1. the reaction CH3CHCH2* → CH3CHCH* + H* on Ru(10-11): harmonic transition-state theory on RPBE//rev-vdW-DF2 decadic logarithm of the forward rate coefficient in s⁻¹ at 200 °C 10.2, decadic logarithm of the forward rate coefficient in s⁻¹ at 300 °C 10.7, decadic logarithm of the forward rate coefficient in s⁻¹ at 400 °C 11.1, lg(k_rev/s⁻¹) at 300 °C, site-normalised, unit coverages 6.3, log10 of the reactive sticking coefficient at 300 °C -1.8